Simulation summary

Crystal  Space group  System  Method  Remark  Result  observed
orthorhombic V₄B₁₁  #65  spin-restricted  DFT (r2SCAN)  -  volume 7.8 Å³ per atom  -
triclinic Zr₇SnO₁₆ (1 -1 0) surface  #2  -  DFT (r2SCAN)  -  surface energy 1.18 J/m²  -
cubic In₃GaO₆  #206  -  HSE06 with spin-orbit coupling where it matters  -  electron effective mass 0.23 electron masses  -
tetragonal WSi₂O₇  #94  -  hybrid DFT (HSE06)  -  theoretical band gap 4.85 eV  -
tetragonal OsO₂  #136  -  DFT (r2SCAN)  -  bulk modulus 311 GPa  -
tetragonal Nb₅C₄H  #87  -  DFT (r2SCAN)  -  magnetic moment 0.00 μB per atom  -
ScSbO4  P-421m  -  hybrid DFT (HSE06)  -  theoretical least direct gap 3.93 eV; theoretical band gap with spin-orbit coupling 3.93 eV  -
tetragonal MnTiN₂  #123  -  DFT (r2SCAN)  -  density 5.76 g/cm³; energy above competing phases 18 meV/atom; cohesive energy 5.62 eV/atom; states at Fermi level 0.30 per eV per atom  -
BaIn4O7  C2/c  (001) surface  DFT (r2SCAN)  -  surface energy 0.89 J/m²  -
trigonal Nd₂O₂Se  #164  spin-restricted  DFT (r2SCAN)  -  formation energy -3.30 eV per atom  -
monoclinic TiW₂O₆  #14  -  DFT (r2SCAN)  -  magnetic moment 0.00 μB per atom  -
hexagonal ErAuSn (10-12) surface  #186  -  RPBE  -  adsorption energy of H by RPBE -0.32 eV; adsorption energy of S by RPBE -2.25 eV; adsorption energy of H less that of S by RPBE 1.93 eV  -
triclinic Cu₂Ti₅O₁₂  #2  -  r2SCAN+U+rVV10  the magnetic order is undecided  largest atomic moment 0.72 μB; magnetisation 0.11 T; lead of parallel spins over the best other order 0.0 meV per magnetic atom  -
Ba4Bi6O19  I23  -  DFT (r2SCAN)  -  volume 16.7 Å³ per atom  -
VB2  I41/amd  (110) surface  DFT (r2SCAN)  -  work function 4.63 eV  VB2 (P6/mmm): work function = 3.88 eV (probably effective work function, type uncertain, thermionic emission)
trigonal Ag₁₀Te  #147  -  r2SCAN+rVV10  -  volume 19.1 Å³ per atom  -